First-principles data

[DFT-r2SCAN] ordered Au3Ga0.5Al0.5 (I4/mmm, no. 139): bare plasma frequency ωpl = 7.56 eV, RMS Fermi velocity = 10.5 ×10⁵ m/s, electrical resistivity times electron MFP = 9.58 ×10⁻¹⁶ Ω m², ħω_p,min = 6.73 eV, largest principal value of ωp = 7.94 eV, ρ0λ along the best axis = 8.93 ×10⁻¹⁶ Ω m²